First-principles data

Ni_Si substitutional defect at the (111) twin boundary of MnP-type NiSi, solute concentration per unit boundary area: 0.88 nm⁻²
functional: RPBE
remark: not checked against measurements
lowest segregation energy relative to the same kind of site in bulk NiSi (negative if bound): -0.89 eV